{"compound": "interstitial O₂ in a-InGaZnO₄ (cooling rate 270 K/ps)", "system": "adjacent to a void, where the 0 charge state is a spin-triplet O₂ molecule with one O coordinated to no cation and the other to In at 2.59 Å, Fermi energy at the conduction band edge, with respect to gaseous O₂", "method": "HSE06 (relaxed in HSE06)", "remark": "a learned potential made the glass; not checked against measurements, and a related check on crystals missed; without dispersion; one site in one model", "formation energy at charge 0 [eV]": 0.67, "formation energy at charge -1 [eV]": -0.39, "formation energy at charge -2 [eV]": -0.52}
{"compound": "peroxide-type STH defect (q = +2) in a-InGaZnO (In/Ga/Zn = 2/1/2)", "system": "within a few Å of a VBM O site (initial bond lengths: O–In 2.02 and 2.08 Å, O–Zn 2.14 Å), EF = E_CBM, vs. pristine film", "method": "DFT (r2SCAN)", "remark": "a learned potential made the glass; not checked against measurements, and a related check on crystals missed; one site in one model; includes a lasting rearrangement of the glass; the holes would rather be in the valence band", "formation energy at charge +2 [eV]": 2.51}
{"compound": "one added water molecule (whole or as two hydroxyls) in amorphous In-Zn oxide (In:Zn = 1:1)", "system": "at a site beside a void where it rests at charge 0 as two hydroxyls, with O bonded to Zn at 1.99 Å, Zn at 2.12 Å, Zn at 2.47 Å, and O bonded to Zn at 2.02 Å, In at 2.22 Å, Zn at 2.36 Å, Fermi level at the conduction band minimum, against water vapour", "method": "DFT (r2SCAN)", "remark": "a learned potential made the glass; not checked against measurements, and a related check on crystals missed; without dispersion; one site in one model", "formation energy at charge 0 [eV]": -0.83}
{"compound": "SiH3 adsorbed on Cu(111)", "method": "rev-vdW-DF2", "remark": "this method missed its lab check", "formation energy referenced to gas-phase SiH₄ and H₂ [eV]": -0.54}
{"compound": "interstitial-type O defect near the boundary of a SiO₂ layer on Si₃N₄", "system": "0.5 Å into the amorphous Si3N4 from interface 1, bonded to 2 Si at charge +1, bonded to 2 Si at charge -2, Fermi level at the VBM of amorphous Si3N4, against O2 molecules", "method": "DFT (r2SCAN)", "remark": "one site in one model; the defect moves or rebonds away from this site; its depth differs with its charge; not checked against measurements", "formation energy of the defect with charge q = -1 [eV]": -0.22}
{"compound": "atomic N on F-precovered Ir(111) (13.6 F/nm²)", "system": "cell cross-section 1.03 nm^2", "method": "optB88-vdW//rev-vdW-DF2", "remark": "the same calculation in rev-vdW-DF2 missed its lab check on clean surfaces", "formation energy referenced to gas-phase NH₃ and H₂ [eV]": 1.68, "weakening of adsorption relative to the clean surface (positive if weaker) [eV]": 1.17}
{"compound": "atomic H adsorbed on Mo/Si-terminated tetragonal MoSi2(110)", "method": "rev-vdW-DF2", "remark": "this method missed its lab check", "formation energy E_f with respect to gaseous H₂ [eV]": -0.23}
{"compound": "O_i in a-In-Ga-O (In:Ga = 1:5)", "system": "at a site where it rests at charge 0 as a peroxide ion, with O bonded to Ga at 2.00 Å, Ga at 2.02 Å, and O bonded to Ga at 1.86 Å, In at 2.52 Å, Fermi level at the conduction band minimum, against ½O2", "method": "hybrid DFT (HSE06)", "remark": "a learned potential made the glass; not checked against measurements, and a related check on crystals missed; a single hole may be bound too weakly; one site in one model", "formation energy at charge -1 [eV]": 0.27}